## rhombohedral TaS₂H [R3m], two-dimensional crystal, 1 layer
r2SCAN+D3(BJ) results
enthalpy of formation: -0.99 eV per atom

## tetragonal Ag₆SiSO₈ [I4₁/amd], Na_Ag (5-fold site), 1 in 12
HISS results
remark: doubtful
calculated largest gap near E_F: 2.015 eV